Computed values

crystal; space group; case; method; remark; result
Mo1 N1 Na5 O4; Cmcm; C-on-N substitution (C_N), 1 out of 4; RS-DDH; doubtful: differences from other cells or methods may come from unequal k-meshes, smearings or other settings; highest spin moment of any atom 0.436 Bohr magnetons
Sc2BiSe; R-3m; (10-10) surface, 6.9 Å film; r²SCAN; -; vacuum work function 4.0 eV
Fe4 Ga1 Zn1; C2/m; (1 1 0) surface plane, 3.5 Å thick; HISS; -; "electronic DOS in a window of about ±0.2 eV centered on the Fermi energy 0.294 states/eV per atom; spin polarization near E_F 29.43 %"
Al1 C2 Hf1 Nb2; P63/mmc; neutral O at an interstitial site (O_i), 48 atoms per supercell; HSE12s; -; electronic DOS in a window of about ±0.4 eV centered on the Fermi energy 0.258 states/eV per atom
NbRh2Al; -; (110) film, about 8 Å thick, with Sn for the outermost Al; HISS; -; calculated electronic band gap 0.0 eV
Heusler MgNi2In; Fm-3m; (110) surface, 8.6 Å film; r²SCAN; -; electronic DOS in a window of about ±0.2 eV centered on the Fermi energy 0.483 states/eV per atom
Nb12Al5SiC6; P-62m; -; vdW-DF-C09; doubtful: it includes the strain energy of another functional's geometry; formation energy -0.6 eV per atom
Fe5CoPtNi5; Cm; -; GGA-PBEsol; -; magnetic moment 1.5 Bohr magnetons per atom
Co1 P1 Te1; Pmn21; (1 0 0) surface plane, 7.2 Å thick; GGA-PBEsol; -; surface energy 1.2 J/m^2
Ca1 Si2 Sr1 Zn2; P-3m1; (11-20) surface plane, 10.5 Å thick; BEEF-vdW; doubtful: it includes the strain energy of another functional's geometry; surface energy 1.0 J/m^2
L12 PtNi3; Pm-3m; -; LDA; -; "electronic DOS in a window of about ±0.4 eV centered on the Fermi energy 1.636 states/eV per atom; spin polarization near E_F -40.13 %; highest spin moment of any atom 0.634 Bohr magnetons"
ordered Cd0.8Hg0.2Te; I-4m2; -; GGA-PBEsol; without LO-TO splitting; ω_max(Γ) 157 cm-1